Computed values

We ran r2SCAN+U on Fe2Rb4O5 (space group C2/c, No. 15) and found that its hole effective mass along a direction 17° from [101] is 13 mₑ, its hole effective mass along a direction 16° from [10−1] is 22 mₑ and its hole effective mass along the b axis is 23 mₑ.
When Eu2AtBr3 (space group P6_3mc, No. 186) is calculated with r2SCAN+rVV10, the hole effective mass mh* in the (001) plane is 17 mₑ.
We ran r2SCAN on RuLiCs2H6 (space group P-3m1, No. 164) and found that its hole effective mass mh* in the (001) plane is 18 mₑ and its hole eff. mass (c direction) is 13 mₑ.
When Re6Ba16O37 (space group C2/m, No. 12) is calculated with r2SCAN, the hole effective mass along the b axis is 0.53 mₑ.
We ran r2SCAN on RbSi2O4(OH) (space group Pna21) and found that its hole eff. mass (c direction) is 9.0 mₑ, its hole mass along the a-axis is 14 mₑ and its hole effective mass along the b axis is 20 mₑ.
When C6H7BrO4 (space group P2_1, No. 4) is calculated with r2SCAN+rVV10, the hole effective mass along the b axis is 3.0 mₑ and the hole effective mass at 15° from the a axis is 8.1 mₑ.
When CdCeBr6 (space group C2/m, No. 12) is calculated with r2SCAN+rVV10, the hole effective mass along a direction 7° from [10−1] is 1.8 mₑ, the hole effective mass along a direction 7° from [101] is 3.0 mₑ and the hole effective mass along the b axis is 3.2 mₑ.
We ran r2SCAN on Gd5As2O10Cl (space group C2/m, No. 12) and found that its hole effective mass along a direction 13° from [10−1] is 3.9 mₑ, its hole effective mass along a direction 7° from [101] is 6.6 mₑ and its hole effective mass along the b axis is 11 mₑ.
When WAgCl6 (space group P-1, No. 2) is calculated with r2SCAN+U+rVV10, the hole effective mass along a direction 19° from [1−11] is 0.96 mₑ, the hole effective mass along a direction 4° from [110] is 1.6 mₑ and the hole effective mass along a direction 22° from [1−1−1] is 3.0 mₑ.
We ran r2SCAN+U on CoPb2TeO6 (space group P-1, No. 2) and found that its hole effective mass along a direction 13° from [01−1] is 2.4 mₑ, its hole effective mass along a direction 9° from [1−1−1] is 3.6 mₑ and its hole effective mass at 12° from the a axis is 4.3 mₑ.
When PbCdMnF6 (space group P-31c) is calculated with r2SCAN+U, the hole effective mass mh* in the (001) plane is 2.7 mₑ and the hole eff. mass (c direction) is 2.6 mₑ.
We ran r2SCAN+rVV10 on InMgKCl6 (space group P-31c, No. 163) and found that its hole effective mass mh* in the (001) plane is 6.3 mₑ and its hole eff. mass (c direction) is 9.4 mₑ.
We ran r2SCAN+rVV10 on AgGeH2F8 (space group P-1, No. 2) and found that its hole eff. mass (4° from c) is 5.2 mₑ and its hole effective mass at 8° from the a axis is 21 mₑ.
When ThAgRbSe3 (space group Cmcm, No. 63) is calculated with r2SCAN+rVV10, the hole mass along the a-axis is 0.43 mₑ, the hole eff. mass (c direction) is 1.6 mₑ and the hole effective mass along the b axis is 11 mₑ.
When AlOF (space group P41212) is calculated with r2SCAN, the hole effective mass mh* in the (001) plane is 1.9 mₑ and the hole eff. mass (c direction) is 7.4 mₑ.
We ran r2SCAN+rVV10 on VTlCsS3 (space group P-1, No. 2) and found that its hole effective mass at 4° from the a axis is 1.9 mₑ, its hole effective mass along a direction 9° from [1−1−1] is 5.0 mₑ and its hole effective mass along a direction 18° from [01−1] is 21 mₑ.
When VCoS3 (space group P2_1/m, No. 11) is calculated with r2SCAN+rVV10, the hole effective mass along the b axis is 0.64 mₑ, the hole eff. mass (11° from c) is 1.8 mₑ and the hole effective mass at 11° from the normal to the bc plane is 4.7 mₑ.
When WMg2Na2O6 (space group C2/m, No. 12) is calculated with r2SCAN, the hole effective mass along a direction 10° from [101] is 3.3 mₑ, the hole effective mass along the b axis is 5.1 mₑ and the hole effective mass along a direction 5° from [10−1] is 8.0 mₑ.
We ran r2SCAN on CuPbF5 (space group C2/c, No. 15) and found that its hole effective mass at 5° from the normal to the bc plane is 0.29 mₑ, its hole effective mass along the b axis is 1.8 mₑ and its hole eff. mass (5° from c) is 2.8 mₑ.
We ran r2SCAN on AuGdOSe (space group Cmme, No. 67) and found that its hole effective mass along the b axis is 0.16 mₑ, its hole mass along the a-axis is 0.84 mₑ and its hole eff. mass (c direction) is 7.3 mₑ.
We ran r2SCAN+rVV10 on UCeH2Br4 (space group P-6m2, No. 187) and found that its hole effective mass mh* in the (001) plane is 25 mₑ.
When CaRb2BrCl3 (space group Immm, No. 71) is calculated with r2SCAN+rVV10, the hole effective mass along the b axis is 2.8 mₑ, the hole eff. mass (c direction) is 7.3 mₑ and the hole mass along the a-axis is 37 mₑ.
When NpAgNaS3 (space group P2_1/m, No. 11) is calculated with r2SCAN, the hole effective mass along the b axis is 1.0 mₑ and the hole effective mass along a direction 2° from [101] is 32 mₑ.
When AgCaF6 (space group P-1, No. 2) is calculated with r2SCAN, the effective mass of holes in the [111] direction is 0.60 mₑ, the hole effective mass along a direction 14° from [1−11] is 14 mₑ and the hole effective mass along a direction 21° from [10−1] is 33 mₑ.